Calculated properties

La2Pt2O7 (Fd-3m), N on O's site
functional: r2SCAN, against HSE06's band edges
donor ionization energy ΔE_D from the conduction band edge: 1.83 eV
acceptor level position above E_v: 2.02 eV
ionisation energy of the defect's deepest level with respect to the closer band edge: 0.67 eV
acceptor-related emission peak energy: 1.64 eV
classical capture barrier height in the configuration coordinate diagram: 1.76 eV

Ag3Te4V (P-43m, #215), H_i center
functional: r2SCAN+rVV10, against HSE06's band edges
donor ionization energy ΔE_D from the conduction band edge: 1.08 eV
acceptor level position above E_v: 0.41 eV
ionisation energy of the defect's deepest level with respect to the closer band edge: 0.41 eV
H⁺ interstitial formation energy at the valence band edge: 1.47 eV

BaTi3O7 (barium trititanate) (P21/m, #11), H_i center
functional: r2SCAN, against HSE06's band edges
donor ionization energy ΔE_D from the conduction band edge: 0.39 eV
ionisation energy of the defect's deepest level with respect to the closer band edge: 0.39 eV
formation energy of H_i⁺ at the VBM relative to H2 gas: -2.25 eV

As32Ga32Ni (R3m, #160), H_i center
functional: r2SCAN, against HSE06's band edges
donor ionization energy ΔE_D from the conduction band edge: 0.79 eV
acceptor level position above E_v: 0.93 eV
ionisation energy of the defect's deepest level with respect to the closer band edge: 0.21 eV
H⁺ interstitial formation energy at the valence band edge: 1.15 eV